HfMoSi4 [F222, orthorhombic] by DFT-PBEsol => density 7.383 g cm⁻³, mean NN distance 2.545 angstrom, length of lattice vector a 4.788 angstrom, lattice parameter b 8.403 angstrom, cell parameter along the c axis 8.649 angstrom, ⟨d_NN⟩ (Hf site, 14-fold coordination) 2.863 angstrom
VReSTe3 [P3m1, trigonal] by r2SCAN+D3(BJ) => average volume per atom 22.8 Å³/atom
Sn4S2Se3Te3 [P3m1, trigonal] by r2SCAN+D3(BJ) => DOS within ~0.4 eV of E_F 0.209 states/eV per atom
ScIn4AlN6 [Cm] by DFT-PBE => directionally averaged hole effective mass (harmonic mean) 1.384 mₑ